## H–Si(100)(2×1) with one Si–H bond per dimer atom, band of the rock of CH3 bonded to N (the 3rd highest in wavenumber of 3 such; 4 modes per cell) at the reacting site after the step Si-H* + HfCp(NMe2)3 → Si-Hf(C5H5)(NMe2)2* + HNMe2, cell area 1.2 nm²
r²SCAN+rVV10 results
remark: not checked against measurements; the product may have lower forms
infrared intensity (per cell, field normal to the surface): 2.1 km/mol

## HfZrO4 (Pc), La on Hf's site next to Si on Hf's site, polar orthorhombic phase, Hf and Zr in alternate (001) planes, charge 0, spin 1/2, about C1 symmetry, nucleus: Hf with 7 O at 2.07 to 2.20 Å, 2.14 Å from the atom with the most spin
HSE06 results
remark: a lower, rearranged state exists
net spin on the atom (in its Voronoi cell): -0.009 electrons
net p spin on the atom (in its PAW sphere): -0.001 electrons
net d spin on the atom (in its PAW sphere): -0.008 electrons

## amorphous SiO₂ surface with 4.1 OH groups per nm², band of the bend of OH bonded to Si (the lower in wavenumber of 2 such; 4 modes per cell) at the reacting site before the step O-H* + SiMe3Cl → O-SiMe3* + HCl, cell area 1.5 nm²
rev-vdW-DF2 results
remark: such values missed their lab check in r2SCAN+rVV10; one small patch, and a learned potential made the glass
harmonic wavenumber (intensity-weighted mean): 857 cm-1

## diffusion of the Si self-interstitial along the coincidence interface of tetragonal WSi2(110) with Ti-terminated TiN(111), 4:9 lattice match, 0.2° rotation, strains of 1.2% and 0.4% in TiN
RPBE results
remark: the same calculation in r2SCAN missed its lab check; an idealized interface
migration barrier in the easiest direction minus the bulk's, plus the segregation energy: -1.98 eV

## amorphous mixed oxide of indium, gallium and zinc in the atomic proportions 10:1:1, O atom (bonded to 3 In; to 3 In and 1 Ga without the defect; 2.55 Å from the defect) at interstitial H (charge +1; as a hydroxyl; nearest metals Ga at 2.4 Å, In at 2.6 Å, In at 2.8 Å, In at 2.9 Å and Zn at 3.2 Å)
LAK on r²SCAN geometries results
remark: such values missed their lab check; a learned potential made the glass; includes a lasting rearrangement of the glass
quadrupole coupling C_Q of ¹⁷O: 4.37 MHz

## the reaction Mo(NH2)(PF3)3* → Mo(PF3)3* + NH2* on Mo/N-terminated β-Mo2N(001)
rev-vdW-DF2 results
remark: this method missed its lab check
activation barrier from the adsorbed reactant: 1.04 eV

## clean InAs(110), reaction SiH4(g) → SiH3* + H* (dissociative adsorption; SiH3 goes to the As atom and H to the In atom) at two bonded surface atoms (bare In and bare As), 1.57 nm² cell
r²SCAN+rVV10 results
zero-point correction to the activation barrier (from the adsorbed state): -0.04 eV
zero-point correction to the transition-state energy (relative to the separated reactants): 0.00 eV
zero-point correction to the adsorption energy before reaction: 0.04 eV
zero-point correction to the reaction energy (from the separated reactants to the product): 0.00 eV

## gaseous SiF4, name: silicon tetrafluoride
G0W0@ωB97X-D3(BJ)//ωB97X-D3(BJ) results
remark: not checked against measurements
binding energy of occupied level 4 (counted from the highest, with levels of like energy grouped): 21.4 eV
binding energy of occupied level 5 (counted from the highest, with levels of like energy grouped): 38.8 eV
binding energy of occupied level 6 (counted from the highest, with levels of like energy grouped): 39.7 eV